| Formula | Space group | System | Functional | Result | experiment |
|---|---|---|---|---|---|
| Hf9Os3PtSi | P63/mmc | - | DFT (r2SCAN) | density 14.89 g cm⁻³; atomisation energy per atom 7.18 eV per atom; density of states at the Fermi energy 0.554 per eV per atom | - |
| Tm4Pt7Al6 | Im-3m | - | DFT-PBE | density 12.10 g cm⁻³; decomposition energy (negative if stable) 3 meV per atom; density of states at the Fermi energy 0.41 per eV per atom | - |
| orthorhombic La3Pd4Ge4 | No. 71 | - | DFT (r2SCAN) | density 7.99 g cm⁻³; decomposition energy (negative if stable) -4 meV per atom; atomisation energy per atom 4.94 eV per atom; density of states at the Fermi energy 0.64 per eV per atom | - |
| cubic Laves phase CaNi2 | - | - | DFT (r2SCAN) | density 5.80 g cm⁻³; decomposition energy (negative if stable) -19 meV per atom; atomisation energy per atom 3.92 eV per atom; density of states at the Fermi energy 0.74 per eV per atom | - |
| BaHgTe2 | Pmc21 | - | r2SCAN+rVV10 | density 6.58 g cm⁻³; decomposition energy (negative if stable) -4 meV per atom; atomisation energy per atom 3.14 eV per atom | - |
| trigonal Re2IrGa | No. 164 | non-spin-polarized | DFT (r2SCAN) | density 17.91 g cm⁻³; atomisation energy per atom 6.33 eV per atom; density of states at the Fermi energy 0.64 per eV per atom | - |
| rhombohedral Rb3AuC4 | No. 166 | - | DFT (r2SCAN) | density 3.80 g cm⁻³; decomposition energy (negative if stable) 274 meV per atom; atomisation energy per atom 4.36 eV per atom | - |
| GePN3 | P21 | - | r2SCAN+rVV10 | density 4.09 g cm⁻³; atomisation energy per atom 4.73 eV per atom | - |
| tetragonal Y2Hf3Os2Ir3 | No. 123 | - | DFT-PBE | density 14.94 g cm⁻³; atomisation energy per atom 7.40 eV per atom; density of states at the Fermi energy 0.34 per eV per atom | - |
| Ba2B5O9Cl | Cc | - | DFT (r2SCAN) | density 3.76 g cm⁻³; decomposition energy (negative if stable) 21 meV per atom; atomisation energy per atom 6.49 eV per atom | Ba2B5O9Cl (Pnn2): density = 3.75 g/cm³ (Eu-doped) |
| Cs2NaEuF6 | Fm-3m | - | DFT (r2SCAN) | density 4.89 g cm⁻³; decomposition energy (negative if stable) -35 meV per atom; atomisation energy per atom 4.38 eV per atom | - |
| tetragonal Hg2Ti5O12 | No. 81 | - | DFT-PBE | density 1.54 g cm⁻³; decomposition energy (negative if stable) 70 meV per atom; atomisation energy per atom 5.79 eV per atom | - |
| orthorhombic Nb3Mn10Fe2B4 | No. 71 | - | DFT (r2SCAN) | density 6.70 g cm⁻³; decomposition energy (negative if stable) 33 meV per atom; atomisation energy per atom 4.79 eV per atom; density of states at the Fermi energy 0.49 per eV per atom | - |
| rhombohedral NaClF2 | No. 166 | - | DFT (r2SCAN) | density 2.39 g cm⁻³; decomposition energy (negative if stable) 9 meV per atom; atomisation energy per atom 2.77 eV per atom | - |
| cubic MgAgAs | No. 216 | - | DFT (r2SCAN) | density 5.54 g cm⁻³; decomposition energy (negative if stable) 58 meV per atom; atomisation energy per atom 2.87 eV per atom | - |
| orthorhombic Cs2SiAs2 | No. 72 | - | DFT-PBE | density 3.95 g cm⁻³; decomposition energy (negative if stable) -100 meV per atom; atomisation energy per atom 2.86 eV per atom | - |